Computed values

Formula; Case; Theory; Remark; Result
gaseous FeOCl2; name: dichlorooxoiron; binary-encounter-Bethe (BEB) theory on Hartree-Fock orbitals with an ωB97M-V threshold; "not checked against measurements; its ionization threshold is unsure; Hartree-Fock's electronic state may differ from DFT's"; "total electron ionization cross section at 12 eV 0.0393 Å²; total electron ionization cross section at 15 eV 0.756 Å²; total electron ionization cross section at 20 eV 2.93 Å²; total electron ionization cross section at 30 eV 5.97 Å²; total electron ionization cross section at 50 eV 8.73 Å²; total electron ionization cross section at 70 eV 9.45 Å²"
underdense amorphous InGaZnO4 of density 4.75 g/cm³; "Ga atom (bonded to 4 O; 2.32 Å from the defect) at interstitial H (charge -1; as a hydroxyl; nearest metals Zn at 2.3 Å, Ga at 2.3 Å, In at 2.6 Å, In at 2.8 Å and In at 2.8 Å)"; DFT-r2SCAN; "such values missed their lab check; a learned potential made the glass; it may ionize in a larger cell; metals trap two of the electrons, and in HSE06 such forms are almost never as stable as charge +1; includes a lasting rearrangement of the glass"; "⁷¹Ga C_Q 12.6 MHz; quadrupolar asymmetry 0.62"
gas-phase electron–NbFCl2 collision process yielding the NbCl2⁺ fragment ion, a neutral F atom and 2 free electrons; -; PBE0-D3(BJ)//ωB97X-D3(BJ); not checked against measurements; thermochemical onset at 0 K 13.77 eV
Ru(0001) with one hcp-bound O atom per four top-layer Ru atoms (2×2 periodicity); "surface Ru atom (bonded to 9 Ru, and to F of the adsorbate; 1.2 Å below the adsorbate-free surface's top heavy atom; one of 3 alike) beside reacted CF (split into CO (with O from the slab, on Ru) and F (on Ru)), θ = 0.99 nm⁻²"; PBEsol ΔSCF on r2SCAN+rVV10 geometries; "its lab check passed, but had no case like this; other products may be lower"; "Fermi-referenced Ru 3d5/2 XPS binding energy calibrated to a single measured peak 279.87 eV; ΔBE(Ru 3d5/2) vs. the substrate peak -0.12 eV"
non-crystalline In–Ga–Zn oxide with [In]:[Ga]:[Zn] = 4:1:1; "In atom (bonded to 6 O; to 5 O without the defect; 2.18 Å from the defect) at an O vacancy (charge +2; the missing O was bonded to 4 In; nearest metals In at 2.2 Å, In at 2.2 Å, In at 2.7 Å, In at 3.4 Å and In at 3.7 Å)"; DFT-r2SCAN; "not checked against measurements; a learned potential made the glass; includes a lasting rearrangement of the glass; without the cell's charged background, about 0.2 eV higher per unit of positive charge; with the core hole its sign may differ"; "In 1s XPS binding energy shift (initial-state approximation) referenced to the mean of all In sites in the defect-free film -0.05 eV; ΔE_B(In 1s, initial state) with respect to the same site in the defect-free cell 0.09 eV"
non-crystalline In–Ga–Zn oxide with [In]:[Ga]:[Zn] = 1:1:2; "Zn atom (neighbours O at 1.90, 1.92, 2.02 and 2.15 Å; nearest metal Zn at 2.92 Å; 2.46 Å from the defect) at interstitial H (charge +1; as a hydroxyl; nearest metals Zn at 2.3 Å, Zn at 2.5 Å, Ga at 2.5 Å, In at 2.9 Å and Ga at 3.0 Å)"; LAK ΔSCF on r2SCAN geometries; "not checked against measurements; a learned potential made the glass; without the cell's charged background, about 0.2 eV higher per unit of positive charge"; Zn 2p binding energy relative to the average for zinc in the defect-free film 0.37 eV
the gas-phase dissociation SeMe(SiH3) → Se(SiH3) + CH3; -; r2SCAN-D4//ωB97X-D3(BJ); not checked against measurements; energy required to break the bond at T = 0 K 2.45 eV
reaction Rh(acac)(CO)2* + H* → Rh(CO)2* + Hacac* on Rh(211); Hacac: acetylacetone (enol), acac: acetylacetonate; r2SCAN+rVV10//rev-vdW-DF2; "the same calculation in rev-vdW-DF2 missed its lab check; the slab's lower magnetic state isn't used"; transition-state energy relative to the separately adsorbed reactants 0.99 eV